Simulation summary

When the Al_Si–O_C pair in 4H-SiC (4H polytype, charge -1, on the Si site with 4 C at 1.88 to 1.89 Å and the C site with 4 Si at 1.88 to 1.90 Å, atom: Al with 1 O at 1.91 Å and 3 C at 1.97 to 2.02 Å, part of the defect) is calculated with r2SCAN, the Bader charge of Al (ground state) is 2.30 e. We ran r2SCAN with HSE06 band edges on interstitial Ag in Ta3N5 (space group Cmcm) (remark: a lower state may be missing; a charge may not be stable; a further charge may be stable) and found that its highest stable charge is 3 e. When polar orthorhombic (Pca21) HfO2 with Ca on 3.12% of the cation sites and Nb on 6.25% of the cation sites (stress-free, one quasi-random Hf29Nb2CaO64 cell, uniform polarization reversal with oxygen crossing the cation planes, through Pbcm) is calculated with r2SCAN (remark: not checked against measurements), the switching barrier is 171.7 meV per formula unit, the energy of the reversed state relative to the start, with the dopants left in place is -0.8 meV per formula unit and the spontaneous polarization (half the charge switched along c) is 69.1 μC/cm². When MoO2Br2(g) + CH3C(O)OH(g) → MoO2(CH3C(O)O)Br(g) + HBr(g) is calculated with r2SCAN-D4//ωB97X-D3(BJ) (remark: the same calculation in ωB97M-V missed its lab check on activation energies), the activation enthalpy at 298 K (from separated reactants, singlet path) is 22.8 kJ/mol. When Nb5/Ag(111) (unreacted with the surface) is calculated with RPBE (remark: the same calculation in r2SCAN+rVV10 missed its lab check), the energy of the heaped or upright form less the flat-lying form is -0.36 eV. When the Ga_In–Zn_In pair in bixbyite In2O3 (space group Ia-3) (charge 0, spin 1/2, on the In site with 6 O at a mean 2.18 Å and the In site with 6 O at a mean 2.19 Å, about C1 symmetry, nucleus: In with 6 O at 2.13 to 2.31 Å, 2.31 Å from the atom with the most spin) is calculated with HSE06 (remark: a lower, rearranged state exists), the quadrupole coupling eQVzz/h of ¹¹⁵In is 180 MHz, the field-gradient asymmetry η is 0.79, the net spin on the atom (in its Voronoi cell) is -0.005 electrons, the net s spin on the atom (in its PAW sphere) is -0.002 electrons, the net p spin on the atom (in its PAW sphere) is -0.004 electrons and the net d spin on the atom (in its PAW sphere) is -0.001 electrons. We ran r2SCAN ΔSCF on r2SCAN+rVV10 geometries on an N atom (in C11H24HfN3; bonded to H, 2 C and Hf) of reacted HfCp(NMe2)3 (turned into C11H24HfN3 (with H from the slab, on O)) on OH- and NH-covered beta-phase Si3N4(0001) (6.0 and 6.0 per nm², respectively) (coverage 0.67 per nm²) (remark: not checked against measurements; the surface is metastable, as it has a lower form; other products may be lower) and found that its core-level N 1s binding-energy shift (relative to N bonded to 2 C and Hf in gaseous HfCp(NMe2)3, a mean over 3 such atoms) is 2.49 eV, its initial-state part of the N 1s shift (relative to N bonded to 2 C and Hf in gaseous HfCp(NMe2)3, a mean over 3 such atoms) is 2.75 eV and its final-state (screening) part of the N 1s shift (relative to N bonded to 2 C and Hf in gaseous HfCp(NMe2)3, a mean over 3 such atoms) is -0.26 eV. We ran RPBE//r2SCAN+rVV10 on the reaction 1/2 Cl2(g) → Cl(surface) on Cl-covered Co(0001) at a coverage of 19.0 Cl atoms/nm², starting from the clean surface (0.63 nm² cell) (remark: r2SCAN+rVV10 missed its lab check; a lower structure may exist; a rebuilt layer, which a real surface needn't reach; its electronic state is in doubt) and found that its mean reaction energy (from zero up to this coverage) is -0.98 eV and its mean reaction energy (from 14.3 per nm² up to this coverage) is -0.68 eV.